Q: What does r²SCAN give for Cu3Fe2Ni3Pt2 (#6)?
A: The net magnetic moment μ is 0.79 Bohr magnetons per atom.

Task: estimate the WC result for a neutral La vacancy in LaAl2Si2 (I4/mmm) (45-atom cell).
Answer: D(E) averaged from about 0.4 eV below to about 0.4 eV above EF 0.446 states/eV per atom

Task: estimate the SCAN+rVV10 result for an AuCa2Pt(010) slab (#11) (8.8 Å film) (remark: doubtful).
Answer: D(E) averaged from about 0.2 eV below to about 0.2 eV above EF 0.401 states/eV per atom

Q: What does HSE give for an AlLa2Mg(110) slab (#123) (10.7 Å film) (remark: doubtful: the cells may differ in a second way, such as a distortion that only some of them made, so their differences needn't come from the stated change)?
A: The work function φ is 2.96 eV.

Task: estimate the GGA-PBEsol result for a film with its surfaces parallel to the (110) planes of AgLa5Zn4 (about 8 Å thick, with Cu for the outermost Ag).
Answer: work function φ 3.14 eV

Task: estimate the r2SCAN+D3(BJ) result for HfS2Se4Te2Ti3 (#8).
Answer: E_f -1.29 eV atom⁻¹

Task: estimate the optPBE-vdW result for a Sb substitutional on Mg in Cu2MgO3 (#59) (1 in 8) (remark: doubtful: it includes the strain energy of another functional's geometry).
Answer: substitutional energy 3.66 eV

Q: What does r2SCAN+rVV10 give for the neutral O interstitial in MoTe8TiW2 (#187) (36-atom cell)?
A: The D(E) averaged from about 0.4 eV below to about 0.4 eV above EF is 0.267 states/eV per atom.

Q: What does rev-vdW-DF2 give for a neutral Mg vacancy in MgLaPd2Zn (I-4m2) (25-atom cell, from the pure elements) (remark: doubtful: it includes the strain energy of another functional's geometry)?
A: The ΔEf is 1.41 eV.

Task: estimate the r2SCAN+D3(BJ) result for an As2Sc3(010) slab (#62) (7.7 Å film).
Answer: D(E) averaged from about 0.2 eV below to about 0.2 eV above EF 0.763 states/eV per atom

As measured, TaSi2 (P6222) has a work function of 4.71 eV (298 K).
Q: What does r2SCAN+SOC give for a C40 tantalum disilicide(11-20) slab (#181) (10.3 Å film)?
A: The work function φ is 4.24 eV.

Q: What does PBEsol+SOC give for a Sb substitutional on Li in lithium niobite (#194) (1 in 8)?
A: The total spin magnetic moment of the cell is 1.989 Bohr magnetons, the largest single-site spin moment (m_max) is 0.495 Bohr magnetons and the magnitude of the largest atomic orbital magnetic moment is 0.008 Bohr magnetons.